First-principles data

Q: What does MACE-MPA-0 (machine-learned potential) give for PuAl3 (No. 166) (+2.4% uniaxial strain along [11-20]) (remark: not the ground state)?
A: The volume is 19.7 Å³/atom.

Task: estimate the RPA@r2SCAN result for KCl2 (No. 225).
Answer: formation energy -1.13 eV/atom

Q: What does HSE06 give for Ca2Al3Ga5 (Amm2) (+3% biaxial strain in the (010) plane, other dimensions held)?
A: The theoretical band gap is 0.00 eV.

Q: What does GW (G0W0 from r2SCAN) give for Sr2FeAsO6 (No. 87) (spins alternating (110) planes) (remark: doubtful: differences from other cells or methods may come from unequal k-meshes, smearings or other settings)?
A: The median energy of the optical transitions is 8.373 eV.

Task: estimate the r2SCAN result for OsTlBr6 (No. 166) (-0.75% uniaxial strain along [11-20]).
Answer: theoretical band gap 0.78 eV

Task: estimate the rev-vdW-DF2+SOC result for MnFe3Se4 (No. 111).
Answer: density of states within about 0.2 eV of the Fermi level 1.084 states/eV per atom, largest spin moment on one atom 2.174 μB and largest orbital moment on one atom, in size 0.125 μB

Q: What does PET-MAD-S 1.6 (machine-learned potential) give for Mg2Zn5STe6 (No. 8)?
A: The volume is 28.4 Å³/atom.

Task: estimate the PET-MAD-S 1.6 (machine-learned potential) result for Ga2Al2As3Sb (R3m).
Answer: shear modulus (Hill average) 36.13 GPa, Young's modulus (Hill average) 90.46 GPa, elastic constant C11 113.5 GPa, elastic constant C12 36.47 GPa, elastic constant C13 29.96 GPa and elastic constant C33 127.5 GPa

Q: What does PBEsol give for CrNi6Sb (P4/mmm)?
A: The lattice constant a is 3.600 Å, the lattice constant c is 7.143 Å, the density is 9.433 g/cm³, the mean distance to the nearest neighbour is 2.481 Å, the shortest distance from Sb to its first shell of neighbours is 2.546 Å and the longest distance from Sb to its first shell of neighbours is 2.615 Å.

Q: What does LDA give for Ta4Se3S5 (R3m)?
A: The density of states within about 0.4 eV of the Fermi level is 0.479 states/eV per atom.

Q: What does EAM (force field) give for CoPtNi (No. 156) (+3% biaxial strain in the (11-20) plane)?
A: The energy relative to the unstrained cell is 18.25 meV/atom and the mean in-plane stress, positive in tension is 7.890 GPa.

Task: estimate the HSE06 result for PdSn3P4 (No. 38).
Answer: theoretical band gap 0.00 eV